When an O atom (bonded to 2 Ga and 1 Zn at 1.86 to 1.97 Å) in amorphous InGaZnO4 generated with a cooling rate of 270 K/ps (defect-free, melt-quenched sample 4) is calculated with r2SCAN with semicore states (remark: such values missed their lab check; a learned potential made the glass), the ¹⁷O QCC (C_Q) is 4.64 MHz.